compound  case  functional  remark  quadrupole coupling C_Q of ⁶⁷Zn [MHz]
a-Ga-Zn-O (cation ratio Ga:Zn = 1:5)  Zn atom (bonded to 4 O at 1.95 to 2.00 Å), defect-free, quenched sample 6  LAK on r²SCAN geometries  such values missed their lab check; a learned potential made the glass  16.6
a-In-Zn-O (cation ratio In:Zn = 1:5)  Zn atom (bonded to 4 O; 2.74 Å from the defect) at interstitial H (charge -1; as a hydroxyl; nearest metals Zn at 2.4 Å, Zn at 2.5 Å, Zn at 2.7 Å, Zn at 2.8 Å and Zn at 2.8 Å)  LAK on r²SCAN geometries  such values missed their lab check; a learned potential made the glass; it may ionize in a larger cell; metals trap two of the electrons, and in HSE06 such forms are almost never as stable as charge +1  -25.3
a-In-Zn-O (cation ratio In:Zn = 1:2)  Zn atom (bonded to 4 O and 1 H; to 4 O without the defect; 1.81 Å from the defect) at interstitial H (charge -1; as H on metal; nearest metals Zn at 1.7 Å, Zn at 1.8 Å, In at 2.9 Å, Zn at 3.0 Å and Zn at 3.2 Å)  HSE06 on r²SCAN geometries  such values missed their lab check; a learned potential made the glass; usually not the lowest form at this charge  -16.1